DFT results

RPBE gives H₂O₂ on Ir(111) precovered with 0.25 ML O in fcc sites, (2×2) cell (coverage 0.98 per nm², intact) (remark: at best metastable, as a reacted form is lower in r2SCAN+rVV10) a shortest interfacial O-Ir bond, adsorbate O to substrate Ir of 2.35 Å.